ωB97X-D3(BJ) gives the transition state for the gas-phase protolysis reaction NbF4I + HI → NbF3I2 + HF (S = 0 pathway) a Nb-F distance (breaking bond) of 2.06 Å, a Nb-F Mayer bond order (breaking bond) of 0.53, a H-I distance (breaking bond) of 1.82 Å, a H-I Mayer bond order (breaking bond) of 0.58, a Nb-I distance (forming bond) of 2.96 Å and a Nb-I Mayer bond order (forming bond) of 0.59.